DFT results

compound	system	method	remark	thermochemical threshold energy at 0 K [eV]
gas-phase dissociative electron attachment e⁻ + nBuNH2 → CH3CH2CH2CH2NH⁻ + H	parent molecule: butylamine	ωB97M-V//ωB97X-D3(BJ)	not checked against measurements	3.57
the gas-phase dissociative ionization e⁻ + ZnMeI → ZnI⁺ + CH3 + 2 e⁻	-	r2SCAN-D4//ωB97X-D3(BJ)	not checked against measurements	11.36
gas-phase dissociative electron attachment e⁻ + Si(vinyl)2 → Si(vinyl) + C2H3⁻	-	B2GP-PLYP-D3(BJ)//ωB97X-D3(BJ)	not checked against measurements	3.06
NiO⁻ formation by electron attachment to gas-phase NiOI with loss of a neutral iodine atom	-	PBE0-D3(BJ)//ωB97X-D3(BJ)	not checked against measurements; a ground state's spin is unsure	1.03
gas-phase dissociative ionization e⁻ + AlH3(NMe3) → AlH3 + NMe3⁺ + 2 e⁻	-	CCSD(T)//ωB97X-D3(BJ)	not checked against measurements	9.23
the gas-phase dissociative ionization e⁻ + W(C6H6)(CO)3 → W(C6H6)(CO)2 + CO⁺ + 2 e⁻	-	PBE0-D3(BJ)//ωB97X-D3(BJ)	not checked against measurements	16.76
e + InCl(NH2)2 → NH2 + InCl(NH2)+ + 2e (dissociative ionization, gas phase)	-	B2GP-PLYP-D3(BJ)//ωB97X-D3(BJ)	not checked against measurements	10.38
dissociative ionization of gaseous RhOBr2 into RhBr2 + O⁺ + 2 e⁻ by electron impact	-	ωB97M-V//ωB97X-D3(BJ)	not checked against measurements	17.01
the gas-phase dissociative ionization e⁻ + InH2(NH3) → InH2 + NH3⁺ + 2 e⁻	-	ωB97M-V//ωB97X-D3(BJ)	not checked against measurements	10.70
gas-phase electron-impact dissociative ionization AlCl3(AsH3) + e⁻ → AsH3⁺ + AlCl3 + 2e⁻	-	B2GP-PLYP-D3(BJ)//ωB97X-D3(BJ)	not checked against measurements	10.35
gas-phase ion-pair formation e⁻ + tBuCHO → (CH3)3CCO⁺ + H⁻ + e⁻	parent molecule: 2,2-dimethylpropanal	r2SCAN-D4//ωB97X-D3(BJ)	not checked against measurements	9.45
Cu(NH2)⁺ formation from gas-phase CuCl(NH2) (e⁻ + CuCl(NH2) → Cu(NH2)⁺ + Cl + 2e⁻)	-	r2SCAN-D4//ωB97X-D3(BJ)	not checked against measurements; the double hybrid and the other functionals disagree	11.92
dissociative electron attachment to gas-phase GaF3(C2H4) yielding F⁻ and GaF2(C2H4)	-	PBE0-D3(BJ)//ωB97X-D3(BJ)	not checked against measurements	1.76
the gas-phase dissociative ionization e⁻ + RuEt(CO)2 → Ru(CO)2⁺ + C2H5 + 2 e⁻	-	ωB97M-V//ωB97X-D3(BJ)	not checked against measurements	9.83
the gas-phase ion-pair formation e⁻ + W(NtBu) → W⁻ + NtBu⁺ (rearranged) + e⁻	-	B2GP-PLYP-D3(BJ)//ωB97X-D3(BJ)	not checked against measurements; spin-contaminated	10.82
the gas-phase dissociative ionization e⁻ + InH2Cl → InHCl⁺ + H + 2 e⁻	-	CCSD(T)//ωB97X-D3(BJ)	not checked against measurements	10.32
the gas-phase dissociative ionization e⁻ + Si(NMe2) → Si⁺ + NMe2 + 2 e⁻	-	B2GP-PLYP-D3(BJ)//ωB97X-D3(BJ)	not checked against measurements	11.94
the gas-phase dissociative ionization e⁻ + HNCO → HNC + O⁺ + 2 e⁻	parent molecule: isocyanic acid	ωB97M-V//ωB97X-D3(BJ)	unsure, as CCSD(T) disagrees	19.53
gas-phase ion-pair formation e⁻ + NEtMe → NEt⁺ (rearranged) + CH3⁻ + e⁻	parent molecule: ethylmethylaminyl radical	CCSD(T)//ωB97X-D3(BJ)	not checked against measurements	9.98
gas-phase dissociative ionization e⁻ + CuH(dmap) → Cu(dmap)⁺ + H + 2 e⁻	dmap: 1-dimethylamino-2-propoxo	B2GP-PLYP-D3(BJ)//ωB97X-D3(BJ)	not checked against measurements	9.27
gas-phase dissociative ionization e⁻ + Ru(PhEt)(chd) → Ru(PhEt)⁺ + chd + 2 e⁻	PhEt: ethylbenzene, chd: 1,3-cyclohexadiene	ωB97M-V//ωB97X-D3(BJ)	not checked against measurements	9.43
TeI⁺ formation from gas-phase TeHI (e⁻ + TeHI → TeI⁺ + H + 2e⁻)	-	PBE0-D3(BJ)//ωB97X-D3(BJ)	not checked against measurements	10.81
gas-phase dissociative electron attachment e⁻ + GeCpMe3 → GeCpMe2 + CH3⁻	-	ωB97M-V//ωB97X-D3(BJ)	not checked against measurements	3.36
the gas-phase ion-pair formation e⁻ + Ti(NHMe)4 → Ti(NHMe)3⁺ + NHMe⁻ + e⁻	-	B2GP-PLYP-D3(BJ)//ωB97X-D3(BJ)	not checked against measurements	8.90